First-principles data

Within DFT (r2SCAN), GaAlO2 in R-3m (-2.4% uniaxial deformation along [1-100]) is found to have a volume of 10.1 Å³ per atom.

Within hybrid DFT (HSE06), In2S in Cmcm (biaxially strained by -1.5% in the (001) plane) is found to have a volume of 24.2 Å³ per atom.

Ba4SnGeSeS7 in P1 was studied in hybrid DFT (HSE06), where its volume equals 29.9 Å³ per atom.

CdZn3S4 in R3m (external pressure of 6 GPa) was studied in DFT-PBEsol, where its volume equals 19.1 Å³ per atom.

GaAl5PAs5 in P3m1 was studied in DFT-PBEsol, where its volume equals 22.4 Å³ per atom.

LaFAt2 in R3m was studied in r2SCAN+rVV10, where its volume equals 32.7 Å³ per atom.

Within PET-OMAD-S (machine-learned potential), GaSb3N3As in P3m1 is found to have a volume of 18.8 Å³ per atom.

BeHg4Se5 in I-4 was studied in DFT-PBEsol, where its volume equals 25.8 Å³ per atom.